First-principles data

HSE06-D3(BJ) predicts that the band of the bend of NH bonded to two Si (the higher in wavenumber of 2 such; one mode per cell) at the reacting site before the step N-H* + SiMe3Cl → N-SiMe2Cl* + CH4 on (0001) face of beta-Si₃N₄ carrying 6.0 NH₂ sites and 6.0 NH sites per nm² (1.5 nm² cell) (remark: such values missed their lab check in r2SCAN+rVV10) has a harmonic frequency ω of 1225 1/cm.